DFT results

Within DFT-r2SCAN, Ca2Ni4SnSb3 in P-4m2 is found to have an E_form of -0.5 eV/atom.
Nb4ZnC3 in P63/mmc was studied in DFT-r2SCAN, where its average Bader charge of Nb equals 1.54 e, its average Bader charge of Zn equals -0.58 e and its average Bader charge of C equals -1.86 e.
Within r2SCAN+rVV10, CuSeCl in Cmce is found to have an E above hull of 75 meV/atom, an E_coh of 3.12 eV/atom and a density of 4.28 g/cc.
ScAgSb2 in P4/nmm was studied in DFT-r2SCAN, where its electric field gradient Vzz at Sc equals 1.01 ×10²¹ V/m², its EFG asymmetry (Sc) equals 0.00, its magnitude of CQ(Sc) equals 5.40 MHz, its max. NQR freq. (Sc) equals 1.16 MHz, its electric field gradient Vzz at Ag equals 0.86 ×10²¹ V/m² and its EFG asymmetry (Ag) equals 0.00.
Within r2SCAN+rVV10, Rb3GaBi2 in Ibam is found to have an E_form of -0.4 eV/atom.
Within DFT-r2SCAN, NpFe in Fd-3m is found to have an atomic volume of 16 Å3/atom.
Within r2SCAN+rVV10 shifted to the HSE06 gap, C16H15BrN2O in P-1 is found to have an index of refraction at 589 nm along a principal axis tilted 31° from b of 1.66, a principal refractive index at 589 nm (35° from a) of 1.82 and a refractive index at 46° from [001] at a wavelength of 589 nm of 2.00.
Rb2NdYS4 in P2/m was studied in r2SCAN+rVV10 shifted to the HSE06 gap, where its long-wavelength refractive index equals 2.15, its electronic part of the relative permittivity (εel) equals 4.62, its refractive index at 589 nm equals 2.25, its static electronic birefringence equals 0.095, its optical anisotropy Δn (589 nm) equals 0.120 and its νd equals 14.
Within r2SCAN+rVV10, RhAsS4 in C2/m is found to have a shortest As–S bond length of 2.34 Å and a shortest Rh–S bond length of 2.35 Å.
KInBrCl in P4mm was studied in r2SCAN+rVV10, where its average Bader charge of K equals 0.86 e, its average Bader charge of In equals 0.70 e, its average Bader charge of Br equals -0.74 e and its average Bader charge of Cl equals -0.82 e.
Within r2SCAN+rVV10, RbSiH in P21/m is found to have an effective mass of electrons of 0.30 m_0.
Within r2SCAN+U+rVV10, TlSn2VCl8 in P-1 is found to have an n-type DOS effective mass of 4.5 m_0, a conduction band effective density of states Nc at 300 K of 2.4e+20 cm⁻³, an energy separation to the next conduction band of the same spin of 1.26 eV, an absolute energy difference between the majority- and minority-spin conduction band edges of 1.22 eV, a hole effective mass of 3.9 m_0 and a density of states effective mass of holes of 3.7 m_0.
Within DFT-r2SCAN, Sc3ZnO in P63/m is found to have an intensity reflection coefficient at 450 nm of 44 %, an intensity reflection coefficient at 550 nm of 48 %, an intensity reflection coefficient at 633 nm of 43 % and an intensity reflection coefficient at 650 nm of 42 %.
Within DFT-r2SCAN, ZrTi2NiPd3As4 in Pm (remark: metallic, and in good metals electrons carry most of the heat) is found to have a K/G of 2.38, a longitudinal elastic wave velocity (vl) of 5.27 km s⁻¹, a sound velocity vT (shear mode) of 2.74 km s⁻¹, a mean acoustic wave velocity of 3.07 km s⁻¹, a Debye temperature of 357 K and an amorphous limit of the lattice thermal conductivity of 0.92 W/m·K.
Within r2SCAN+U, Ca3Fe2Ga2O10 in Pc is found to have an E above hull of 95 meV/atom and a density of 4.18 g/cc.
Ba2PtSb2 in C2/m was studied in r2SCAN+rVV10, where its bulk elastic modulus equals 46 GPa.